Calculated properties

Crystal; Space group; Functional; Result
Ba2SrCaCu; P4/mmm, no. 123; r2SCAN; "σ_abs/V for a small spherical nanoparticle in water at λ = 400–700 nm 53 μm²/μm³; σ_abs/V for a small spherical nanoparticle in water at λ = 700–1350 nm 7.0 μm²/μm³"
Cs2Pr2NpSe6; C2/m, no. 12; r2SCAN+rVV10; net moment of the non-4f electrons 0.00 μB per formula unit
Nb2MoSe4S2; R3m, no. 160; r2SCAN+rVV10; electronic density of states at the Fermi level N(EF) 0.057 per eV per atom
LaFeRuGe2; I-4m2; r2SCAN + SOC; "MAE per unit volume -0.81 MJ/m³; magnetocrystalline anisotropy (MCA) -0.47 meV per magnetic atom"
Co6Al19; C2/m; r2SCAN; resistivity × MFP, worst axis 45.2 ×10⁻¹⁶ Ω m²
Sc3WC3; Cmcm, no. 63; r2SCAN; "average atomic basin volume of scandium from Bader analysis 10.1 Å³; average atomic basin volume of tungsten from Bader analysis 21.2 Å³; average atomic basin volume of carbon from Bader analysis 15.8 Å³"
RbNa2MnH6; P2_1/c, no. 14; r2SCAN; net spin moment 0.0 μ_B/atom
Ti11Rh4Pd9; Cmmm, no. 65; r2SCAN; resistivity × MFP, worst axis 32.2 ×10⁻¹⁶ Ω m²
BaCuPS4; I-4; r2SCAN+rVV10; volume 26 Å³/atom
CaRhF6; P312; r2SCAN; VB1–VB2 splitting in the spin channel of the VBM 0.00 eV
Mn6CoRh; P4/mmm; r2SCAN; "imaginary part of the interband dielectric function at 3 eV 17; imaginary part of the interband dielectric function at 5 eV 7.8"
Ca2BiInO6; P2_1/c, no. 14; r2SCAN; "number of electrons in occupied 5p states per In atom 0.7; normalized first moment of the occupied In 5p projected density of states about the VBM -2.63 eV; number of electrons in occupied 2p states per O atom 5.1; normalized first moment of the occupied O 2p projected density of states about the VBM -1.36 eV"